Calculated properties

Cs2CdIBr3 (space group P2_1/m, monoclinic) / r2SCAN+rVV10 / formation energy: -1.57 eV per atom
alpha-Co2Si / r²SCAN / magnetisation: 0.57 T / size of the spin polarisation at Fermi level: 29 %